Calculated properties

Q: What does r2SCAN give for monoclinic Al₁₈Ga₄Mg₂Na₂NiO₄₁Ti₂ (Cm, monoclinic)?
A: The magnetic moment per atom is 0.0 μ_B/atom.

Task: estimate the r2SCAN result for AgHF2 (P-6m2).
Answer: V/N 13 Å^3/atom